When MnHg3Se4 (P-42m) is calculated with LDA, the net magnetic moment μ is 0.00 μ_B/atom.